LAK on r²SCAN geometries predicts that an O atom (neighbours Ga at 1.79 Å (which has 4 O), Ga at 1.80 Å (4 O); 2.88 Å from the defect) at an O vacancy holding one H (charge -1; as H on metal; the missing O was bonded to 1 In, 1 Ga and 1 Zn; nearest metals Zn at 2.0 Å, In at 2.1 Å, Ga at 2.2 Å, Ga at 2.6 Å and Ga at 2.9 Å) in glassy InGaZnO₄ (remark: such values missed their lab check; a learned potential made the glass; it may ionize in a larger cell; metals trap two of the electrons, and in HSE06 such forms are almost never as stable as charge +1) has a quadrupole coupling C_Q of ¹⁷O of -5.22 MHz and a field-gradient asymmetry η of 0.86.